DFT results

Pt3Al5Si (No. 15)
functional: r²SCAN
nearest-neighbour Pt–Si distance: 2.50 Å
nearest-neighbour Pt–Al distance: 2.52 Å

Rb3Ba2USe6 (No. 12)
functional: r²SCAN+rVV10
absolute value of the spin moment μS at the U site (SOC included): 1.22 Bohr magnetons

MgInF3 (C2/m)
functional: r²SCAN + SOC
valence-band spin splitting: 0.00 meV
coefficient α of the SOC-induced valence-band spin splitting: 0.00 eV Å
spin-splitting energy ΔE (CB): 0.00 meV
spin-splitting strength α in the conduction band: 0.00 eV Å

PdPt2Te6 (No. 162)
functional: r²SCAN+rVV10
remark: metallic, and in good metals electrons carry most of the heat
B/G ratio: 1.76
longitudinal sound velocity vL: 3.31 km s⁻¹
shear wave velocity: 1.88 km s⁻¹
average sound velocity: 2.09 km s⁻¹
characteristic Debye temperature Θ: 214 K
κ_min: 0.46 W/(m K)

PdPt2As (No. 63)
functional: r²SCAN
unscreened Drude plasma energy: 4.85 eV
minimum Drude plasma frequency over polarization directions: 4.16 eV
energy of the lowest plasmon mode: 14.92 eV
−ε′/ε″ (633 nm): 0.10
solar absorptance at zero transmittance: 41 %
T_lum (film thickness 10 nm): 22 %

C2H6Te2 (C2/c)
functional: r²SCAN+rVV10
formation energy relative to the convex hull: 137 meV/atom
crystal binding energy relative to isolated atoms: 3.50 eV atom⁻¹
density ρ: 3.42 g/cm³
DFT+SOC formation energy: -0.054 eV atom⁻¹

Ba3Sb2(PO4)4 (No. 15)
functional: r²SCAN
P 3p orbital occupancy per atom: 1.1
DOS-weighted average of E − E_VBM over occupied P 3p states: -4.96 eV
O 2p orbital occupancy per atom: 5.1
DOS-weighted average of E − E_VBM over occupied O 2p states: -2.84 eV

Na2AmSe3 (No. 12)
functional: r²SCAN+rVV10
saturation magnetization: 0.38 T
spin polarisation P(EF): 100 %